Computed values

We ran PBEsol on Nb5Rh (Cmmm) (wavelength: 633, thickness: 10) and found that its mean absorption cross section per unit volume of a small sphere in water at wavelengths from 400 to 700 nm is 11.3 μm² per μm³, its mean absorption cross section per unit volume of a small sphere in water at wavelengths from 700 to 1350 nm is 2.4 μm² per μm³ and its average interband ε2 from 800 to 2500 nm is 73.4.